First-principles data

crystal	symmetry	case	theory	result
AlGaO₃(011̄5) surface	R32	-	r²SCAN	specific surface energy 1.9 J/m2
Sn₅Li₄O₁₂	C2/c	temperature: 300, mass of: Sn, mass: 47.9	Boltzmann equation in r²SCAN+U, with Sn's mass set to 47.9	four-phonon scattering fraction for heat-carrying phonons at room temperature (BTE, r2SCAN+U, one element's mass changed) 7.3 %; mean free path Λ50 at which the normalised cumulative κ_lat reaches 0.5 (r²SCAN+U BTE, one element's mass modified, T = 300 K) 29.5 nm; κ_lat(300 K) along the a axis from the BTE with r2SCAN+U force constants and mass substitution on one element 6.17 W/mK; b-axis lattice thermal conductivity κl at room temperature from Boltzmann transport theory in r2SCAN+U, with one element assigned a different mass 5.33 W/mK; lattice thermal conductivity along the c axis at room temperature (BTE, r2SCAN+U, one element's mass altered) 4.17 W/mK
HfCs₂S₃	Cmcm	-	r²SCAN+rVV10	shear elastic modulus 12 GPa; Young's modulus E 33 GPa
Pd₃Ca₂(112) surface	Immm	-	r²SCAN+rVV10	specific surface energy 1.1 J/m2
Y₂CSe	P6₃/mmc	-	r²SCAN	theoretical density 5.49 g/cc; energy relative to the most stable decomposition products 12 meV/atom; E_coh per atom 5.99 eV atom⁻¹
Al₂GeO₆H₂	C2/c	-	r²SCAN	theoretical density 3.81 g/cc; energy relative to the most stable decomposition products 7 meV/atom; E_coh per atom 5.28 eV atom⁻¹
Sc₃AsTe₂	R3̄m	-	r²SCAN	spectral width of the hyperbolic region 0.00 eV; CIELAB chroma 2; CIE L* 64; CIE a* 0.00; b* color value (+ yellow, − blue) 2; minimum plasma energy over polarizations 2.79 eV
triclinic cupric tungstate	-	-	r²SCAN+U	mean free path at which the normalized cumulative κph reaches 0.5 at room temperature in r²SCAN+U BTE calculations 30.7 nm; relative weight of four-phonon processes in the scattering of heat-conducting phonons at room temperature (r2SCAN+U Boltzmann transport) 12.0 %